Simulation summary

compound, system, method, remark, C_Q (e²qQ/h) of ¹⁷O [MHz]
a-InGaZnO4 at a low density of 5.24 g/cm³, "O atom (bonded to 2 In and 2 Zn at 1.93 to 2.16 Å), sample 2, generated by quenching, no defect introduced", HSE06 on r2SCAN geometries, such values missed their lab check; a learned potential made the glass, 2.37